First-principles data

Formula; Space group; Case; Functional; Remark; Result
Bi2RuFeO6; R3, no. 146; under biaxial strain of +1% in the (0001) plane; DFT (PBEsol); -; "density of states N(E) averaged over approximately EF ± 0.2 eV 0.667 states/eV per atom; degree of spin polarisation around EF 20.16 %; largest on-site spin moment 3.605 μB; strain energy Es 1.710 meV/atom; direction-averaged in-plane stress σip (positive for tension) 2.441 GPa"
ThIrPb; P-62m, no. 189; -; DFT (r2SCAN); -; density of states N(E) averaged over approximately EF ± 0.2 eV 0.232 states/eV per atom
MoReS4; Pm, no. 6; -; PW91; -; density of states N(E) averaged over approximately EF ± 0.2 eV 0.520 states/eV per atom
Au2B3; P6_3/mmc, no. 194; -; MS2; doubtful; density of states N(E) averaged over approximately EF ± 0.2 eV 0.306 states/eV per atom
Co3Pd4Ni3; Cm, no. 8; -2.4% uniaxial deformation along [100]; DFT (PBEsol); -; "density of states N(E) averaged over approximately EF ± 0.2 eV 1.171 states/eV per atom; degree of spin polarisation around EF -74.48 %; largest on-site spin moment 1.926 μB; strain energy Es 2.472 meV/atom; uniaxial stress σ (positive in tension) -2.622 GPa"
SnSi2; P6/mmm, no. 191; -; DFT-LDA; -; "density of states N(E) averaged over approximately EF ± 0.2 eV 0.558 states/eV per atom; average Fermi velocity 11.00 10⁵ m/s"
AgFeH4; Cmmm; -; r2SCAN+rVV10; -; "density of states N(E) averaged over approximately EF ± 0.2 eV 0.466 states/eV per atom; degree of spin polarisation around EF -78.88 %; largest on-site spin moment 2.337 μB"
K2HgAs; P6_3/mmc, no. 194; -; DFT (PBEsol); -; density of states N(E) averaged over approximately EF ± 0.2 eV 0.684 states/eV per atom
Sc2YBAs4; Pmmm; at 5 GPa; rSCAN; -; density of states N(E) averaged over approximately EF ± 0.2 eV 0.277 states/eV per atom
L12 LuAl3; Pm-3m, no. 221; under biaxial strain of -1% in the (001) plane; DFT (r2SCAN); -; "density of states N(E) averaged over approximately EF ± 0.2 eV 0.303 states/eV per atom; strain energy Es 1.973 meV/atom; direction-averaged in-plane stress σip (positive for tension) -2.008 GPa"
Ga5N4As; R3m; -; DFT (PBEsol); -; density of states N(E) averaged over approximately EF ± 0.2 eV 0.176 states/eV per atom
Ca2TiMoO6; Fm-3m, no. 225; -; DFT (PBEsol); -; density of states N(E) averaged over approximately EF ± 0.2 eV 0.326 states/eV per atom
B11 ZrAg; P4/nmm; -; DFT (PBEsol); -; "density of states N(E) averaged over approximately EF ± 0.2 eV 0.560 states/eV per atom; average Fermi velocity 4.784 10⁵ m/s"
WN; P63mc; -; SCAN; -; "density of states N(E) averaged over approximately EF ± 0.2 eV 0.644 states/eV per atom; average Fermi velocity 4.210 10⁵ m/s"
Ti3AlC; Pm-3m, no. 221; -; DFT (r2SCAN); -; density of states N(E) averaged over approximately EF ± 0.2 eV 0.565 states/eV per atom
VPtS4; P2/m; at 6 GPa; TPSS; -; "density of states N(E) averaged over approximately EF ± 0.2 eV 0.428 states/eV per atom; degree of spin polarisation around EF 71.24 %; largest on-site spin moment 1.178 μB"